Calculated properties

CaCrS2 (P4/nmm, #129) by r2SCAN => electronic DOS in a window of about ±0.2 eV centered on the Fermi energy 0.127 states/eV per atom, spin polarization around the Fermi energy 95.04 %, largest on-site spin moment 3.613 μ_B
AgLaPb (P6_3mc, #186) by AM05 => mean atomic volume 26.9 Å3/atom
C12H6Se6 (C2/c), at 4 GPa by rVV10 (remark: without LO-TO splitting) => ω_max(Γ) 3171 cm^-1
CsF6Rb2Ru (Fm-3m, #225) by SevenNet-l3i5 (machine-learned potential) => mean atomic volume 22.0 Å3/atom
MgO6Ta2 (C2/m, #12), constrained to the MgV2O6 lattice by r2SCAN => mean nearest-neighbour distance 1.842 Å, average distance from the Ta site to its 5 nearest neighbors 1.934 Å
Au3NbZn2 (P4/mmm, #123) by LAK => electronic DOS in a window of about ±0.2 eV centered on the Fermi energy 0.382 states/eV per atom
AuPdS4V2 (P-31m, #162) by r2SCAN => electronic DOS in a window of about ±0.4 eV centered on the Fermi energy 0.465 states/eV per atom, total energy with respect to the P-3m1-ordered phase 4.982 meV atom⁻¹
BaRh3Sn2 (P6/mmm, #191) by HSE06 => mean atomic volume 20.9 Å3/atom
Yb2PdAuSb2 (P-4m2) by r2SCAN (remark: doubtful: the average over energy may be far from the value at the Fermi level itself, and can even change the other way) => electronic DOS in a window of about ±0.2 eV centered on the Fermi energy 6.614 states/eV per atom
CHf4MoN4 (I4mm, #107) by PBEsol => computed VBM–CBM gap 0.00 eV
double perovskite La2NaO6Ta, (100) in-plane biaxial strain of +2.4%, no out-of-plane cell relaxation by r2SCAN (remark: doubtful) => electron effective mass m* 2.44 m_e
MnO6PbW (P312, #149), moments aligned ↑↑↓↓ by HSE12s => largest on-site spin moment 3.104 μ_B
C10H24P2O4 (C2/m, #12), P = 2 GPa by rVV10 => electron effective mass m* 2.11 m_e
AlMo4Sn (I422, #97) by HSE06 => electronic DOS in a window of about ±0.2 eV centered on the Fermi energy 0.637 states/eV per atom, stiffness matrix element C11 186.1 GPa, stiffness matrix element C12 235.1 GPa, stiffness matrix element C13 111.9 GPa, stiffness matrix element C33 330.8 GPa, stiffness matrix element C44 59.03 GPa
CoSn (P2_1/c, #14), constrained to the IrSn lattice by PBEsol+DMFT => highest long-lived on-site d-electron moment in the paramagnetic (PM) phase 0.235 μ_B, largest instantaneous d-shell moment m_inst 1.430 μ_B, quasiparticle mass renormalisation 1.601
O3SSi2 (C2, #5), C2-type order, 38% pairs of dissimilar atoms by HSE06 => total energy with respect to the C2 configuration with 54% unlike-atom pairs -19.44 meV atom⁻¹
Ag3F7Ni2 (I4/mmm, #139), P = 16 GPa by PBEsol => reflectance (589 nm) 12.89 %, optical constant n at 589 nm 2.089, k (589 nm) 0.224, optical constant n at 193 nm 1.762, k (193 nm) 0.526
Mg2MnS6Sc2 (C2/m, #12) by PBEsol (remark: doubtful: the gap is so narrow that the bands may be inverted) => hole effective mass (harmonic mean over directions) 1.387 m_e
CaCuO2 (Cmmm, #65), ε_biax = +1.5% in the (010) plane by r²SCAN+D3(BJ) => electronic DOS in a window of about ±0.2 eV centered on the Fermi energy 0.271 states/eV per atom, E(ε) − E(0) 4.662 meV atom⁻¹, average in-plane normal stress (+ tensile, − compressive) 4.245 GPa
Bi2ScSe4 (R-3m, #166) by rVV10 => lowest optical phonon frequency at Γ (imaginary shown as negative) 20.75 cm^-1
UCo2Ge2 (I4/mmm) by SevenNet-l3i5 (machine-learned potential) (remark: without LO-TO splitting) => ω_max(Γ) 280 cm^-1
C5H8F4N2O (C2/c, #15), P = 1 GPa by r²SCAN+D3(BJ) (remark: without LO-TO splitting) => ω_max(Γ) 3131 cm^-1
Cd4La3Pd4 (Immm, #71) by SevenNet-0 (machine-learned potential) => Voigt–Reuss–Hill shear modulus 11.76 GPa, isotropic Young's modulus in the Voigt–Reuss–Hill (VRH) scheme 33.45 GPa, ν_H 0.422, longitudinal acoustic velocity (polycrystalline average) 3.241 km s⁻¹, v_t (polycrystal) 1.192 km s⁻¹, θ_D from the mean sound velocity 140.6 K
Al2In3P3Sb2 (Imm2, #44), constrained to the In3Al2As3Sb2 lattice by r2SCAN => median optical transition energy 3.885 eV